Calculated properties

AlNi6Nb [#123]
functional: DFT (r2SCAN)
states at the Fermi level per eV per atom of its element (Nb 4d): 0.14
states at the Fermi level per eV per atom of its element (Ni 3d): 0.12
states at the Fermi level per eV per atom of its element (Al 3p): 0.22

InBa3P [#12]
functional: r²SCAN+rVV10
states at the Fermi level per eV per atom of its element (Ba 5d): 0.34
states at the Fermi level per eV per atom of its element (In 5s): 0.007
states at the Fermi level per eV per atom of its element (In 5p): 0.80
states at the Fermi level per eV per atom of its element (P 3p): 0.068

La2Ir5Cu5 [Pmmm]
functional: DFT (r2SCAN)
states at the Fermi level per eV per atom of its element (La 5d): 0.18
states at the Fermi level per eV per atom of its element (La 4f): 0.045
states at the Fermi level per eV per atom of its element (Ir 5d): 0.89
states at the Fermi level per eV per atom of its element (Cu 3d): 0.19

Rh6LaGe3Sb [#187]
functional: DFT (r2SCAN)
states at the Fermi level per eV per atom of its element (La 5d): 0.44
states at the Fermi level per eV per atom of its element (La 4f): 0.059
states at the Fermi level per eV per atom of its element (Rh 4d): 0.45
states at the Fermi level per eV per atom of its element (Ge 4s): 0.045
states at the Fermi level per eV per atom of its element (Ge 4p): 0.20
states at the Fermi level per eV per atom of its element (Sb 5s): 0.069